Computed values

1. K₂TeO₃ (P3̄, trigonal): r2SCAN+rVV10 bulk modulus 31 GPa
2. TiTaIr₃Pt₃ (R3̄m, rhombohedral): DFT (PBEsol) bulk modulus 313 GPa